Computed values

crystal  space group  case  method  N(E) within ~0.4 eV of EF [states/eV per atom]
Ge₃Si₂C  #156  silicon-site gallium (GaSi) (next to 4 Ge), 1 of 8 replaced  rVV10  0.149